Calculated properties

Compound	Symmetry	Case	Theory	Result
Ag2AsLiSe4	I-42m	-	r²SCAN+rVV10	density 5.04 g/cm³; cohesive energy 3.04 eV/atom
Rh2Zn3	I4/mmm	spin-orbit: if heavy	r2SCAN	logarithmic mean energy of the phonons that couple 13.0 meV; product of λ and the phonons' mean square energy in r2SCAN, with any correction for spin-orbit coupling 62 meV²
Ac2S3	R-3c	-	r2SCAN	shear modulus 18 GPa; Young's modulus 47 GPa
BiOSc3(111) surface	Pm-3m	-	r²SCAN+rVV10	surface energy 0.78 J/m²
CrO6SbTi	P-421m	-	HSE06, on the structure from r²SCAN+U	electronic permittivity 4.86
chalcopyrite CaGeN2	-	-	r²SCAN+rVV10	volume 13.0 Å³ per atom
BaS3Ta(10-10) surface	P63/mmc	-	r2SCAN	surface energy 0.29 J/m²
AlIn2N3	Cmc21	-	HSE06	net magnetic moment 0.00 μB per atom
AsLa3S2	Immm	-	r2SCAN	resistivity at 300 K of a square wire 8 nm wide in r2SCAN, with any correction for spin-orbit coupling 32.3 μΩ cm; Drude lifetime of the electrons at 300 K in r2SCAN, with any correction for spin-orbit coupling 12.1 fs; phonon-limited resistivity at 77 K by Ziman's formula in r2SCAN, with any correction for spin-orbit coupling 3.00 μΩ cm; plasma energy in r2SCAN, with any correction for spin-orbit coupling 4.74 eV; rise of the phonon-limited resistivity with temperature at 300 K in r2SCAN, with any correction for spin-orbit coupling 0.358 % per K; ratio of the highest to the lowest resistivity by direction in r2SCAN, with any correction for spin-orbit coupling 1.08
CNZr4	C2/m	-	r2SCAN	volume 16.8 Å³ per atom
NO3Zr8	C2/m	-	r2SCAN	volume 16.2 Å³ per atom
GdLiO2	Pnma	-	r2SCAN	volume 12.9 Å³ per atom
Au2O3Sn	P212121	-	HSE06	volume 16.6 Å³ per atom
Ni7Si	Fm-3m	-	r2SCAN	volume 10.5 Å³ per atom
K2AuSb	Cmcm	-	r2SCAN	net magnetic moment 0.00 μB per atom
BaBrI	Pnma	-	r²SCAN+rVV10	shear modulus 14 GPa; Young's modulus 37 GPa